Computed values

At the LAK on r²SCAN geometries level, an O atom (bonded to 2 Ga and 1 Zn at 1.88 to 1.97 Å) in amorphous InGaZnO4 of low density (4.75 g/cm³) (defect-free, quenched sample 4) (remark: such values missed their lab check; a learned potential made the glass) shows a ¹⁷O NMR quadrupolar coupling parameter C_Q of 3.93 MHz.